Computed values

- Lu2AuO2 (I4/mmm): OFR2 DOS within ~0.2 eV of E_F 0.170 states/eV per atom
- Y7ScO4 (C2): MACE-MPA-0 (machine-learned potential) formation energy from the elements -1.9 eV per atom
- monoclinic ZrSn₂S₄Se₂ (Cm, No. 8), (010)-plane biaxial strain: +0.75%: PET-OMat-S+D3(BJ) (machine-learned potential) (remark: without LO-TO splitting) top zone-centre optical mode 319 cm⁻¹
- rhombohedral copper molybdenum bromide (Cu₂MoBr₆) (R3̄, No. 148), +2.4% (0001) biaxial strain, out-of-plane dimension fixed: rVV10 DOS within ~0.2 eV of E_F 0.569 states/eV per atom, spin polarisation near the Fermi level 97.61 %, maximum local spin moment 1.811 μB, strain energy E_s 5.888 meV/atom, ⟨σ_∥⟩ (tension positive) 1.338 GPa
- trigonal francium potassium fluoride (FrK₂F₃) (P3̄m1, No. 164), [0001] axis strained uniaxially by -1.2%: SG4 (remark: without LO-TO splitting) top zone-centre optical mode 262 cm⁻¹
- HfIrPtAu (Pmmm): PBEsol incompressibility 247 GPa
- cubic zirconium gallium nitride (Zr₄GaN₃) (Pm3̄m, No. 221): MACE-MPA-0 (machine-learned potential) formation energy from the elements -1.0 eV per atom
- tetragonal intermetallic Sr₂CaCu (P4mm, No. 99), constrained to the Sr₂CaAu lattice: r2SCAN polarization-averaged intraband plasma energy 3.447 eV, basal-plane Drude plasma energy ħω_p 3.225 eV, ħω_p,c 3.854 eV, (ρλ)_avg over directions 21.96 10⁻¹⁶ Ω m², in-plane ρ_0 × λ (⊥ c) 23.33 10⁻¹⁶ Ω m², ρ × λ parallel to the c axis 19.65 10⁻¹⁶ Ω m²
- orthorhombic scandium cobalt nickel boride (Sc₂CoNi₅B₄) (Cmmm, No. 65): r2SCAN+rVV10 DOS within ~0.4 eV of E_F 0.461 states/eV per atom
- ilmenite magnesium titanate, [0001] axis strained uniaxially by -3%: GLLB-SC computed minimum direct band gap 5.944 eV [experimental value: unstrained MgTiO3 (geikielite, R-3): band gap = 3.7 eV]
- Y2Pd2O5 (P42/m): r2SCAN average electronic part of the relative permittivity 6.507, direction-averaged n(0) 2.551
- rhombohedral lithium silver bromide (Li₄AgBr₅) (R3m, No. 160): TASK electron band mass 0.71 mₑ
- SrPtCu (P-6m2), on the lattice of SrPtZn: r2SCAN in-plane ρ_0 × λ (⊥ c) 13.60 10⁻¹⁶ Ω m², ρ × λ parallel to the c axis 42.28 10⁻¹⁶ Ω m²
- tetragonal barium iron selenide (BaFe₂Se₄) (I4/m, No. 87): PBEsol (remark: not the ground state) magnetic moment 0.2 μB/atom
- monoclinic Sc₂Te₂Se (Cc, No. 9), +1.5% shear, axes [010] and [001]: GW (G₀W₀@HSE06) computed band gap 1.5 eV
- hexagonal hafnium titanium sulfide (Hf₅TiS₆) (P6̄2m, No. 189): r2SCAN (remark: without LO-TO splitting) top zone-centre optical mode 361 cm⁻¹